r2SCAN+rVV10 predicts that IrPt₂ [Immm, orthorhombic] has a density of states within about 0.2 eV of the Fermi level of 1.545 states/eV per atom and a mean Fermi velocity of 3.898 10⁵ m/s.